Simulation summary

HSE06 on r2SCAN geometries run on reduced-density amorphous InGaZnO4 (ρ = 4.75 g cm⁻³), O atom (bonded to 2 In and 1 Ga at 1.90 to 2.07 Å), no defects, quench #8 (remark: such values missed their lab check; a learned potential made the glass) finished: ¹⁷O C_Q = 5.73 MHz
r2SCAN run on In-Ga-Zn oxide (amorphous, 2:3:1 metal atomic ratio), O atom (bonded to 1 In and 2 Ga; to 2 In and 1 Ga without the defect; 3.11 Å from the defect) at an O vacancy holding one H (charge +1; as H on metal; the missing O was bonded to 1 In, 2 Ga and 1 Zn; nearest metals Ga at 2.0 Å, Ga at 2.2 Å, Zn at 2.2 Å, In at 2.6 Å and Ga at 2.9 Å) (remark: such values missed their lab check; a learned potential made the glass; includes a lasting rearrangement of the glass) finished: ¹⁷O C_Q = 4.85 MHz, EFG asymmetry parameter η = 0.42
r2SCAN run on In-Ga-Zn oxide (amorphous, 5:1:3 metal atomic ratio), O atom (bonded to 3 In and 1 Zn; 3.02 Å from the defect) at interstitial H (charge -1; as a hydroxyl; nearest metals Zn at 2.4 Å, In at 2.6 Å, In at 2.7 Å, In at 2.7 Å and In at 2.8 Å) (remark: such values missed their lab check; a learned potential made the glass; it may ionize in a larger cell; metals trap two of the electrons, and in HSE06 such forms are almost never as stable as charge +1) finished: ¹⁷O C_Q = 1.60 MHz, EFG asymmetry parameter η = 0.60
LAK on r2SCAN geometries run on amorphous In-Ga-Zn oxide (In:Ga:Zn = 2:2:1), O atom (bonded to 3 In; to 3 In and 1 Zn without the defect; 3.21 Å from the defect) at interstitial H (charge +1; as a hydroxyl; nearest metals Zn at 2.5 Å, Zn at 2.7 Å, Ga at 2.8 Å, In at 2.8 Å and In at 2.9 Å) (remark: such values missed their lab check; a learned potential made the glass) finished: ¹⁷O C_Q = 4.17 MHz
r2SCAN run on amorphous In-Ga-Zn oxide (In:Ga:Zn = 1:1:2), O atom (neighbours Ga at 1.88 Å (which has 5 O), In at 2.04 Å (5 O), In at 2.18 Å (4 O); 3.87 Å from the defect) at an O vacancy holding one H (charge -1; as H on metal; the missing O was bonded to 1 In, 1 Ga and 2 Zn; nearest metals In at 1.7 Å, In at 2.1 Å, Zn at 2.2 Å, Ga at 2.7 Å and Zn at 3.2 Å) (remark: such values missed their lab check; a learned potential made the glass; metals trap two of the electrons, and in HSE06 such forms are almost never as stable as charge +1; includes a lasting rearrangement of the glass) finished: ¹⁷O C_Q = 3.45 MHz, EFG asymmetry parameter η = 0.57
LAK on r2SCAN geometries run on amorphous In2O3 (a-In2O3), O atom (bonded to 4 In; 3.89 Å from the defect) at an O vacancy (charge +2; the missing O was bonded to 3 In; nearest metals In at 2.5 Å, In at 2.7 Å, In at 2.8 Å, In at 2.9 Å and In at 3.6 Å) (remark: such values missed their lab check; a learned potential made the glass; the sign means little, as η is near 1) finished: ¹⁷O C_Q = -1.58 MHz
HSE06 on r2SCAN geometries run on In-Ga-Zn oxide (amorphous, 3:1:1 metal atomic ratio), O atom (bonded to 2 In and 1 Ga; to 3 In and 1 Ga without the defect; 2.81 Å from the defect) at interstitial H (charge -1; as H on metal; nearest metals In at 2.0 Å, In at 2.0 Å, In at 2.8 Å, In at 2.9 Å and In at 3.0 Å) (remark: such values missed their lab check; a learned potential made the glass; usually not the lowest form at this charge; includes a lasting rearrangement of the glass) finished: ¹⁷O C_Q = -1.75 MHz
LAK on r2SCAN geometries run on In-Ga-Zn oxide (amorphous, 2:1:1 metal atomic ratio), O atom (bonded to 1 In, 2 Ga and 1 Zn; 2.52 Å from the defect) at an O vacancy holding one H (charge +1; as H on metal; the missing O was bonded to 2 Ga and 1 Zn; nearest metals Ga at 1.8 Å, Zn at 1.9 Å, Ga at 2.6 Å, Ga at 2.7 Å and Ga at 3.7 Å) (remark: such values missed their lab check; a learned potential made the glass) finished: ¹⁷O C_Q = 3.81 MHz
HSE06 on r2SCAN geometries run on indium zinc oxide (amorphous, 1 In per 3 Zn), O atom (bonded to 4 Zn; 2.76 Å from the defect) at an O vacancy holding two H (charge 0; as two H on metals; the missing O was bonded to 1 In and 3 Zn; nearest metals Zn at 1.9 Å, Zn at 2.1 Å, Zn at 2.2 Å, In at 2.3 Å and Zn at 3.0 Å) (remark: such values missed their lab check; a learned potential made the glass) finished: ¹⁷O C_Q = -1.88 MHz
HSE06 on r2SCAN geometries run on indium zinc oxide (amorphous, 1 In per 5 Zn), O atom (bonded to 3 Zn; 2.78 Å from the defect) at an O vacancy holding one H (charge -1; as H on metal; the missing O was bonded to 4 Zn; nearest metals Zn at 1.8 Å, Zn at 1.9 Å, Zn at 2.2 Å, Zn at 2.8 Å and Zn at 3.4 Å) (remark: such values missed their lab check; a learned potential made the glass; it may ionize in a larger cell; metals trap two of the electrons, and in HSE06 such forms are almost never as stable as charge +1) finished: ¹⁷O C_Q = 3.20 MHz
HSE06 on r2SCAN geometries run on In-Ga-Zn oxide (amorphous, 3:1:2 metal atomic ratio), O atom (bonded to 1 In, 1 Ga and 1 Zn at 1.85 to 2.19 Å), no defects, quench #7 (remark: such values missed their lab check; a learned potential made the glass) finished: ¹⁷O C_Q = 4.65 MHz
r2SCAN run on In-Ga-Zn oxide (amorphous, 4:2:3 metal atomic ratio), O atom (bonded to 2 In and 2 Zn; 3.07 Å from the defect) at interstitial H (charge -1; as H on metal; nearest metals In at 1.8 Å, In at 2.2 Å, Zn at 2.4 Å, In at 2.5 Å and In at 3.1 Å) (remark: such values missed their lab check; a learned potential made the glass; usually not the lowest form at this charge) finished: ¹⁷O C_Q = 3.08 MHz, EFG asymmetry parameter η = 0.76